Calculated properties

Q: What does DFT-r2SCAN give for the (001) AlFe2 surface (No. 141) (film thickness 22.3 Å)?
A: The mean density of states in a window of roughly ±0.2 eV centred on E_F is 0.522 states/eV per atom, the DOS spin polarization near E_F is -28.41 % and the maximum local spin moment is 2.790 μB.

Q: What does DFT-PBEsol give for the (100) Zn2BeSSe2 surface (No. 44) (film thickness 3.8 Å)?
A: The VBM depth below vacuum is 5.79 eV.

Q: What does DFT-PBEsol give for a Cu_Mg center in Cd3MgS4 (No. 156) (1 in every 4 substituted)?
A: The substitutional energy is 3.31 eV.

Task: estimate the GLLB-SC result for AgScRb2F6 (No. 139).
Answer: computed widest band gap in the vicinity of the Fermi level 7.035 eV and computed E_gap (HOMO-LUMO) 7.035 eV

Q: What does optB88-vdW give for a neutral Sb_Mg center (site 1 of 3) in Sn3Mg4Ba2Sb (No. 115) (40-site supercell) (remark: doubtful)?
A: The mean density of states in a window of roughly ±0.4 eV centred on E_F is 0.219 states/eV per atom.

Q: What does HSE12 give for a neutral Ni vacancy (site 4 of 4) in Mn2PtNi9 (Cmmm) (24-atom cell)?
A: The mean density of states in a window of roughly ±0.4 eV centred on E_F is 0.245 states/eV per atom, the DOS spin polarization near E_F is -27.07 %, the total spin magnetic moment of the cell is 31.61 μB and the maximum local spin moment is 4.030 μB.

Task: estimate the DFT-PBEsol result for the (11-20) PdPt surface (No. 187) (film thickness 4.1 Å).
Answer: specific surface energy 2.19 J/m2

Q: What does DFT-r2SCAN give for ZrSe (No. 194)?
A: The elastic constant C33 is 247.2 GPa, the elastic constant C44 is 133.6 GPa, the ν_VRH is 0.257, the aggregate compressional wave velocity V_P is 5.573 km/s, the v_t (polycrystal) is 3.186 km/s and the elastic Debye temperature θ_D is 388.4 K.